Simulation summary

r²SCAN predicts that β1-K₂ThF₆ has a mean force-constant self-term for K of 49 N/m, a mean force-constant self-term for Th of 367 N/m and a mean force-constant self-term for F of 85 N/m.
r²SCAN predicts that yttrium oxide (YO) (R-3m, #166) has a mean force-constant self-term for Y of 163 N/m and a mean force-constant self-term for O of 142 N/m.
r2SCAN+U gives zinc iron vanadium oxide (Zn₂Fe₃VO₈) (C2/m, #12) a mean force-constant self-term for Zn of 159 N/m, a mean force-constant self-term for Fe of 236 N/m, a mean force-constant self-term for V of 299 N/m and a mean force-constant self-term for O of 199 N/m.
r2SCAN+U gives barium neodymium manganese oxide (Ba₅Nd₈Mn₄O₂₁) (I4/m, #87) a mean force-constant self-term for Ba of 77 N/m, a mean force-constant self-term for Nd of 240 N/m, a mean force-constant self-term for Mn of 176 N/m and a mean force-constant self-term for O of 124 N/m.
r²SCAN gives CuMnSbS4 (Imma) a mean force-constant self-term for Cu of 62 N/m, a mean force-constant self-term for Mn of 102 N/m, a mean force-constant self-term for Sb of 147 N/m and a mean force-constant self-term for S of 103 N/m.
r2SCAN+U gives CuMnTeO₆ (P4₂nm, #102) a mean force-constant self-term for Cu of 230 N/m, a mean force-constant self-term for Mn of 360 N/m, a mean force-constant self-term for Te of 578 N/m and a mean force-constant self-term for O of 210 N/m.
r²SCAN predicts that strontium aluminum germanide (Sr₃Al₂Ge₂) (Immm, #71) has a mean force-constant self-term for Sr of 59 N/m, a mean force-constant self-term for Al of 106 N/m and a mean force-constant self-term for Ge of 84 N/m.
r2SCAN+U gives cesium nickel fluoride (Cs₂NiF₆) (Fm-3m, #225) a mean force-constant self-term for Cs of 34 N/m, a mean force-constant self-term for Ni of 765 N/m and a mean force-constant self-term for F of 143 N/m.
r2SCAN+rVV10 gives C₈H₈CoN₄O₂S₂ (P2₁/c, #14) a mean force-constant self-term for Co of 147 N/m, a mean force-constant self-term for C of 805 N/m, a mean force-constant self-term for O of 316 N/m, a mean force-constant self-term for N of 716 N/m, a mean force-constant self-term for H of 227 N/m and a mean force-constant self-term for S of 221 N/m.
r²SCAN gives CaSeO₃ (P2₁/c, #14) a mean force-constant self-term for Ca of 112 N/m, a mean force-constant self-term for Se of 587 N/m and a mean force-constant self-term for O of 220 N/m.
r²SCAN predicts that Ba3ZnSb2O9 (P63/mmc) has a mean force-constant self-term for Ba of 90 N/m, a mean force-constant self-term for Zn of 115 N/m, a mean force-constant self-term for Sb of 612 N/m and a mean force-constant self-term for O of 178 N/m.
r²SCAN gives MgGeTeO6 (P-31c) a mean force-constant self-term for Mg of 106 N/m, a mean force-constant self-term for Ge of 457 N/m, a mean force-constant self-term for Te of 804 N/m and a mean force-constant self-term for O of 269 N/m.